DFT results

Q: What does r2SCAN+rVV10 give for hexagonal barium iodide in P-62m?
A: The rms thermal displacement of Ba atoms parallel to c at 298 K is 0.149 angstrom, the 298 K rms displacement ⟨u_⊥c²⟩^(1/2) of barium atoms is 0.142 angstrom, the rms thermal displacement of I atoms parallel to c at 298 K is 0.149 angstrom and the 298 K rms displacement ⟨u_⊥c²⟩^(1/2) of iodine atoms is 0.147 angstrom.

Q: What does r2SCAN with spin–orbit coupling give for monoclinic NiNb2Se2S4 in C2/m (remark: The undoped crystal's own electrons and holes change the coefficient by 10 μV/K or more up to 10²¹ per cm³ at 300 K, up to 10²¹ at 600 K and up to 10²¹ at 900 K, and the second set's often at heavier doping and lower temperature too. Those values, of which some even have their sign reversed, hang on the overlap, and on giving electrons and holes the same relaxation time. r2SCAN can close a real gap. HSE06 gives these bands no gap)?
A: The ratio of electrical conductivity to relaxation time at room temperature without doping is 95 ×10¹⁸ per Ω m s, the ratio of electrical conductivity to relaxation time at 600 K without doping is 91 ×10¹⁸ per Ω m s and the ratio of electrical conductivity to relaxation time at 900 K without doping is 89 ×10¹⁸ per Ω m s.

Task: estimate the r2SCAN+U result for CoGeTeO6 in P-31c.
Answer: maximum phonon frequency 741 cm^-1, first moment of the normalized phonon density of states 414 cm^-1, θ_D (from mean phonon frequency) 794 K, largest gap in the phonon spectrum 17 cm^-1, phonon zero-point energy E_ZP 77.0 meV atom⁻¹ and specific heat at constant volume at 298 K 0.448 J g⁻¹ K⁻¹

Task: estimate the r2SCAN+rVV10 and r2SCAN result for monoclinic C5H11KO8S in P21.
Answer: frequency ω of the strongest infrared-active mode 3387 cm^-1, integrated intensity of the strongest infrared absorption band 1621 km/mol, total intensity of the IR-active modes 11666 km/mol and maximum polar-mode LO frequency ω_LO 3630 cm^-1